Simulation summary

[PBEsol] U₃Si (triuranium silicide) [I4/mcm]: spin magnetic moment of U = 0.00 μB